Calculated properties

Calculations on the recoil ejection of CuH from the surface of pristine Cu(111) after an uptake of 18.2 H atoms nm⁻² (CuH incl. shared ligands, outward surface-normal kick, 9 Cu-Cu, 2 Cu-H, 2 H-Cu surface bonds, Cu 0.85 Å below the top atom, 0.66 nm² cell, 0 K) with r²SCAN (remark: this method missed its lab check on differences between elements' cohesive energies) yield a frozen-atom removal energy (to take neutral CuH far away with every atom frozen) of 4.85 eV.
Calculations on cyclo[CH2CH2CH2CH2CH2CH2CH2CH2]* → cyclo[CH2CH2CH2CH2CH2CH2CH2CH]* + H* on Rh(100) with rev-vdW-DF2 (remark: not checked against measurements) yield a reaction energy (each species adsorbed separately) of -0.03 eV.
With HSE06 (partly with r2SCAN force constants) + T-matrix, we obtain for P on Zn's site in wurtzite ZnO in P63mc (charge +3) (remark: not checked against measurements; the defect's scattering is probably a little low; a charged defect's resonance can depend on the cell's size) a lowest resonant phonon-scattering frequency (sharp or broad, from the scattering phase shifts) of 1.9 THz.
Calculations on a Ga dangling bond (backed by two As and one O) near the interface of Al2O3 on cation-terminated In0.5Ga0.5As(001) (0.5 Å into the In0.5Ga0.5As from interface 1, the upper cation-terminated (001) face of In0.5Ga0.5As against Al2O3, total charge 0, reaction: Ga-H + HCl → Ga-Cl + H2) with HSE06 (remark: one path at one site in one model; an end point may not be fully relaxed; not checked against measurements) yield a reaction energy from separated reactants to separated products of -0.82 eV.
Calculations on N2H4 on Cl-precovered Ru(0001) (5.9 Cl/nm²) (A = 1.02 nm²) with rev-vdW-DF2 yield a shortest bond from adsorbate N to surface Ru of 2.17 Å, a longest N-H bond length within the adsorbate of 1.04 Å and a N-N bond length within the adsorbate of 1.47 Å.
With r²SCAN, we obtain for Ag on C's site in C in Fd-3m (net spin 2 μB at charge -1 and 1 μB at charge -2) (remark: the spin is unsure; this method missed its lab check) a transition level above valence band (-1/-2) of 3.92 eV and a transition level below conduction band (-1/-2) of 0.44 eV.
Calculations on layered hexagonal (held flat) GaN with Ca on 16.7% of the cation sites and Zr on 16.7% of the cation sites (clamped to the wurtzite phase's (0001) plane at -2% biaxial strain, one quasi-random Ga32Ca8Zr8N48 cell) with r2SCAN+rVV10 yield a volume per cation site of 25.35 Å³, a c/a ratio of 1.646 and a mean in-plane stress (positive if tensile) of -16.2 GPa.
With rev-vdW-DF2, we obtain for the reaction Ni(CH2CHCH2)(Cp)* → Ni(CH2CHCH2)* + (Cp)* on Si-terminated NiSi2(111) precovered with 5.2 I per nm² (1.15 nm² cell) (remark: this method missed its lab check on clean surfaces' barriers; any barrier to entering the layer is left out; DFT didn't follow the whole path) an energy of the transition state relative to the gas-phase reactant of -0.02 eV.
With r²SCAN, we obtain for a Zn atom (bonded to 4 O; 3.71 Å from the defect) at an O vacancy with one H 2.8 Å away (charge -1; as H on metal; the missing O was bonded to 4 In; the metals nearest to the vacant site are In at 1.7 Å, In at 2.0 Å, In at 2.2 Å, In at 2.4 Å and Ga at 3.4 Å) in amorphous In-Ga-Zn oxide (In:Ga:Zn = 3:2:1) (remark: not checked against measurements; a learned potential made the glass; it may ionize in a larger cell; metals trap two of the electrons, and in HSE06 such forms are almost never as stable as charge +1; without the cell's charged background, about 0.2 eV higher per unit of positive charge; with the core hole its sign may differ) an initial-state Zn 1s binding-energy shift (relative to its element's mean in the defect-free film) of 0.12 eV and an initial-state Zn 1s binding-energy shift (relative to the same atom without the defect) of 0.04 eV.
Calculations on Cl at a vacancy trap on the Si sublattice of Ti5Si3 in P6_3/mcm (Cl adjacent to 9 Ti and 2 Si, including the cost of creating the vacancy, HCl as Cl source with H2 as by-product, elemental reservoir for the removed Si) with PBEsol on rescaled r2SCAN geometries (remark: not checked against measurements) yield a solution energy (without zero-point energy) of 2.22 eV and a solution energy (with zero-point energy from r2SCAN) of 2.21 eV.
With ωB97M-V/SMD//B3LYP-D4, we obtain for the first transition state in the aqueous cleavage of the Si-C bond of SiF3-CH3 (a cluster model of a low-k organosilicate) by water (6 further explicit waters, in pure water, associative path; at this point: Si-O forms) a Si-C Wiberg bond order (bond to the leaving group) of 0.85, an intrinsic atomic orbital charge on the central Si of 2.01 e, an intrinsic atomic orbital charge on the leaving C of -0.95 e and a Si-O Wiberg bond order (forming bond) of 0.06.
Calculations on a Zn atom (bonded to 4 O; 3.91 Å from the defect) at interstitial H (charge +1; as a hydroxyl; nearest metals Zn at 2.3 Å, Zn at 2.3 Å, Zn at 2.6 Å, Zn at 2.6 Å and Zn at 2.7 Å) in amorphous In-Zn-O with In:Zn = 1:5 with HSE06 on r2SCAN geometries (remark: such values missed their lab check; a learned potential made the glass) yield a quadrupole coupling C_Q of ⁶⁷Zn of -12.9 MHz.